[PBEsol ΔSCF on r2SCAN+rVV10 geometries] amorphous SiO₂ after drying, with 1.4 free OH/nm² and exposed, strained Si centers, surface Si atom (bonded to 3 O, and to O of the adsorbate; 3.0 Å below the adsorbate-free surface's top heavy atom) beside reacted acetone (inserted into a surface Si-O bond), coverage 0.69 per nm² (remark: its lab check passed, but had no case like this; one small patch, and a learned potential made the glass; the surface is metastable, as it has a lower form; other products may be lower): binding energy Eb of the silicon 2p3/2 level with respect to the vacuum level of the surface without adsorbates (calibrated to one measured line) = 108.54 eV, Si 2p3/2 BE shift from the substrate signal = -0.03 eV